compound & symmetry & theory & remark & mixing enthalpy with respect to P4/mmm Hf4RhZn and P4/mmm Hf4CoZn [meV/atom] \\
\hline
Zn2RhCoHf8 & I4/mmm & PBEsol+SOC & doubtful: it includes the strain energy of another functional's geometry & 11.17 \\